The (11-20) surface of hexagonal CsY2TlSe4 (#187) (4.1 Å thick) was studied in DFT (r2SCAN), where its average nearest-neighbor distance equals 2.912 Å, its film thickness t from the outermost nuclear positions equals 2.990 Å and its minimum interatomic distance equals 2.725 Å.

Within DFT (r2SCAN), the (100) surface of tetragonal Mg6RhAg (#139) (9.1 Å thick) is found to have an average nearest-neighbor distance of 2.775 Å, a film thickness t from the outermost nuclear positions of 7.048 Å and a minimum interatomic distance of 2.595 Å.

Within hybrid DFT (HSE06), the (0001) surface of rhombohedral YLuO3 (#148) (19.8 Å thick) is found to have an average nearest-neighbor distance of 2.178 Å, a film thickness t from the outermost nuclear positions of 18.54 Å and a minimum interatomic distance of 2.055 Å.

Within DFT (r2SCAN), the (110) surface of cubic LiTaRuSi (#216) (10.6 Å thick) is found to have an average nearest-neighbor distance of 2.523 Å, a film thickness t from the outermost nuclear positions of 10.76 Å and a minimum interatomic distance of 2.445 Å.

The (100) surface of tetragonal LaPtAuSi2 (#129) (6.5 Å thick) was studied in DFT (r2SCAN), where its average nearest-neighbor distance equals 2.586 Å, its film thickness t from the outermost nuclear positions equals 4.382 Å and its minimum interatomic distance equals 2.376 Å.

A sheet of Hf2Zr2S5Te3 (Pm) (1 layer) was studied in r2SCAN+D3(BJ), where its average nearest-neighbor distance equals 2.632 Å, its thickness excluding van der Waals radii equals 3.918 Å, its cell length a equals 3.711 Å and its length of lattice vector b equals 13.08 Å.

The (100) surface of SrCaSi4 (I-4m2) (4.3 Å film) was studied in DFT (r2SCAN), where its average nearest-neighbor distance equals 2.543 Å, its film thickness t from the outermost nuclear positions equals 2.811 Å and its minimum interatomic distance equals 2.314 Å.

Within DFT (r2SCAN), the (001) surface of tetragonal NbVB (#139) (13.0 Å thick) is found to have an average nearest-neighbor distance of 2.371 Å, a film thickness t from the outermost nuclear positions of 11.00 Å and a minimum interatomic distance of 2.333 Å.

Within DFT (r2SCAN), the (010) surface of monoclinic Sc3AsTe3 (#11) (7.9 Å thick) is found to have an average nearest-neighbor distance of 2.722 Å, a film thickness t from the outermost nuclear positions of 8.516 Å and a minimum interatomic distance of 2.618 Å.

Within hybrid DFT (HSE06), the (001) surface of KICl2 (C2/c) (13.0 Å film) is found to have an average nearest-neighbor distance of 2.695 Å, a film thickness t from the outermost nuclear positions of 10.78 Å and a minimum interatomic distance of 2.522 Å.

The (100) surface of tetragonal FePd2Ni5 (#139) (3.6 Å thick) was studied in DFT (PBEsol), where its average nearest-neighbor distance equals 2.374 Å, its film thickness t from the outermost nuclear positions equals 2.002 Å and its minimum interatomic distance equals 2.308 Å.

The (100) surface of monoclinic Ni4ZnAl (#12) (15.3 Å thick) was studied in DFT (r2SCAN), where its average nearest-neighbor distance equals 2.434 Å, its film thickness t from the outermost nuclear positions equals 13.92 Å and its minimum interatomic distance equals 2.368 Å.

The (010) surface of monoclinic Ba3Pd2Cu2 (#12) (10.9 Å thick) was studied in DFT (r2SCAN), where its average nearest-neighbor distance equals 2.799 Å, its film thickness t from the outermost nuclear positions equals 9.271 Å and its minimum interatomic distance equals 2.423 Å.

Within DFT (r2SCAN), the (110) surface of Zr3Pd5 (P4/mmm) (12.2 Å film) is found to have an average nearest-neighbor distance of 2.738 Å, a film thickness t from the outermost nuclear positions of 9.771 Å and a minimum interatomic distance of 2.667 Å.

Within DFT (r2SCAN), the (100) surface of Zr2Rh2Au (P4/mbm) (7.3 Å film) is found to have an average nearest-neighbor distance of 2.699 Å, a film thickness t from the outermost nuclear positions of 5.987 Å and a minimum interatomic distance of 2.647 Å.

Within DFT (PBEsol), the (11-20) surface of FrNbF6 (R-3) (8.1 Å film) is found to have an average nearest-neighbor distance of 2.051 Å, a film thickness t from the outermost nuclear positions of 6.937 Å and a minimum interatomic distance of 1.884 Å.

The (001) surface of CaMgS2 (Cmcm) (10.9 Å film) was studied in hybrid DFT (HSE06), where its average nearest-neighbor distance equals 2.543 Å, its film thickness t from the outermost nuclear positions equals 8.420 Å and its minimum interatomic distance equals 2.430 Å.

Within DFT (r2SCAN), the (110) surface of TiAu2Al (P4/mmm) (8.6 Å film) is found to have an average nearest-neighbor distance of 2.697 Å, a film thickness t from the outermost nuclear positions of 6.669 Å and a minimum interatomic distance of 2.630 Å.

The (110) surface of Sr2Rh (Fm-3m) (10.2 Å film) was studied in DFT (r2SCAN), where its average nearest-neighbor distance equals 3.011 Å, its film thickness t from the outermost nuclear positions equals 7.833 Å and its minimum interatomic distance equals 2.944 Å.

Within r2SCAN+D3(BJ), a two-dimensional crystal of monoclinic Zr4TaS10 (#12) (2 monolayers) is found to have an average nearest-neighbor distance of 2.523 Å, a thickness excluding van der Waals radii of 8.828 Å and an average interlayer spacing of 5.873 Å.

The (10-10) surface of hexagonal MgPt2Ga (#194) (11.0 Å thick) was studied in DFT (r2SCAN), where its average nearest-neighbor distance equals 2.572 Å, its film thickness t from the outermost nuclear positions equals 9.612 Å and its minimum interatomic distance equals 2.471 Å.

Within DFT (r2SCAN), the (010) surface of La6GeTe5 (C2/m) (20.2 Å film) is found to have an average nearest-neighbor distance of 3.114 Å, a film thickness t from the outermost nuclear positions of 18.53 Å and a minimum interatomic distance of 2.922 Å.

The (001) surface of monoclinic RhPt2Bi4 (#12) (6.1 Å thick) was studied in DFT (r2SCAN), where its average nearest-neighbor distance equals 2.659 Å, its film thickness t from the outermost nuclear positions equals 5.110 Å and its minimum interatomic distance equals 2.605 Å.

A (0001)-oriented film of Ge3N4 (approx. thickness 8 Å, Sb instead of the outermost N) was studied in DFT (PBEsol), where its average nearest-neighbor distance equals 1.921 Å, its thickness excluding van der Waals radii equals 8.923 Å and its first-neighbor distance from a substitutional site to the film's host atoms equals 3.005 Å.

Within DFT (PBEsol), the (100) surface of monoclinic MnFe5Ni6 (#12) (6.1 Å thick) is found to have an average nearest-neighbor distance of 2.449 Å, a film thickness t from the outermost nuclear positions of 4.034 Å and a minimum interatomic distance of 2.446 Å.

Within DFT (r2SCAN), the (11-20) surface of hexagonal Mg4Pt2GaSi (#187) (6.5 Å thick) is found to have an average nearest-neighbor distance of 2.607 Å, a film thickness t from the outermost nuclear positions of 4.736 Å and a minimum interatomic distance of 2.333 Å.

Within DFT (r2SCAN), the (10-10) surface of rhombohedral Sc4PdCu2Ga (#166) (4.0 Å thick) is found to have an average nearest-neighbor distance of 2.632 Å, a film thickness t from the outermost nuclear positions of 2.797 Å and a minimum interatomic distance of 2.538 Å.

Within DFT (r2SCAN), the (110) surface of cubic ZrCuGa (#216) (12.5 Å thick) is found to have an average nearest-neighbor distance of 2.529 Å, a film thickness t from the outermost nuclear positions of 10.52 Å and a minimum interatomic distance of 2.467 Å.

Within DFT (r2SCAN), the (10-10) surface of hexagonal HfRhGe (#189) (17.0 Å thick) is found to have an average nearest-neighbor distance of 2.594 Å, a film thickness t from the outermost nuclear positions of 15.73 Å and a minimum interatomic distance of 2.473 Å.

Within DFT (r2SCAN), the (110) surface of tetragonal Ca3Pd2Ag (#123) (5.0 Å thick) is found to have an average nearest-neighbor distance of 2.830 Å, a film thickness t from the outermost nuclear positions of 2.872 Å and a minimum interatomic distance of 2.789 Å.

The (100) surface of orthorhombic IrB (#63) (8.1 Å thick) was studied in DFT (r2SCAN), where its average nearest-neighbor distance equals 2.070 Å, its film thickness t from the outermost nuclear positions equals 5.857 Å and its minimum interatomic distance equals 2.051 Å.

Within DFT (r2SCAN), the (010) surface of MgHg4Te5 (R3m) (9.2 Å film) is found to have an average nearest-neighbor distance of 2.763 Å, a film thickness t from the outermost nuclear positions of 7.584 Å and a minimum interatomic distance of 2.754 Å.